compound  symmetry  case  functional  remark  result
monoclinic GdCu2O4  C2/c  -  a test of r²SCAN+U's magnetic order (no splitting calculated)  not an altermagnet, but too close in energy to one to be ranked  average altermagnetic spin splitting (HSE06) 0.000 eV
K8Sr8Zr3Ti5Ru8O48  R3m  -  DFT-r2SCAN  -  rigidity modulus 104 GPa; E 260 GPa
orthorhombic Mn2Co3Al  Cmmm  (021) surface plane  DFT-r2SCAN  -  work function Φ 3.99 eV
triclinic YRu3P4  P-1  -  r²SCAN+rVV10  -  calculated density 6.93 g/cc; E_compound − E_competing phases 205 meV atom⁻¹; E_coh 5.60 eV atom⁻¹; density of states at the Fermi energy 0.31 per eV per atom
cubic Fe4Os3Ir9  Pm-3n  (100) surface plane  DFT-r2SCAN  -  E_surf 3.05 J/m²
tetragonal FeCo2Ga4  P4/mmm  (210) surface plane  DFT-r2SCAN  -  E_surf 1.62 J/m²
triclinic Ga2SiO5  P-1  -  r²SCAN+rVV10  -  mean atomic volume 9.9 Å3/atom
GaBAs2  I-42d  -  DFT-HSE06  -  theoretical band gap 1.50 eV